Crystal; Space group; System; Theory; Remark; Result
Se4 Te2 V3; Cm; -; DFT-LDA; doubtful: it includes the strain energy of another functional's geometry; mixing energy relative to VTe2 and VSe2 in the C2/m structure -2.492 meV per atom
NaLaSe2; R-3m; -; MACE-MPA-0 (machine-learned potential); -; cell volume per atom 29 Å3/atom
Al2 Au8 Y1; C2/m; -; PET-OMAD-S (machine-learned potential); -; cell volume per atom 18 Å3/atom
ordered Cd0.75Zn0.25S; Amm2; neutral S vacancy (next to 2 Cd and 2 Zn), 32-atom supercell, referenced to the pure elements; GGA-PBEsol; -; defect formation energy 3.1 eV
As2 Ca3 Hg2 P2; Cm; -; HSE; -; cell volume per atom 23 Å3/atom
stage-1 LiC6; -; (10-10) slab, 7.5 Å slab; GGA-PBEsol; -; density of electronic states g(E) within roughly 0.2 eV on either side of the Fermi level 0.307 states/eV per atom
Ge1 Hf1 O8 Ti2; Immm; P-for-O substitution (next to 1 Hf and 2 Ti), substituted fraction x = 1/32; GGA-PBEsol; -; "net magnetic moment of the simulation cell (spin only) 1 μ_B; largest on-site spin moment 0.433 μ_B"
ScNb2B6; P6/mmm; (10-10) surface, 4.6 Å film; HSE; -; density of electronic states g(E) within roughly 0.2 eV on either side of the Fermi level 0.340 states/eV per atom